Crystal; Space group; Case; Functional; Remark; Result
Ag2SnTe3; Cc; neutral Ag-site vacancy (site 1 of 2), 36-atom cell, from the pure elements; DFT-HSE06; doubtful: it includes the strain energy of another functional's geometry; defect formation enthalpy ΔH_f 0.72 eV
BeS; P-3m1; -; rev-vdW-DF2; -; "elastic stiffness c33 39.27 GPa; elastic stiffness c44 6.09 GPa; isotropic Poisson ratio (VRH) 0.267"
Sr3InAlSi2; Imm2; (010) surface, 7.2 Å film; DFT-HSE06; -; vacuum work function 3.22 eV
MgPd2(100); Pnma; 10.9 Å film; DFT-r2SCAN; -; N(E) within ~0.2 eV of E_F 0.370 states/eV per atom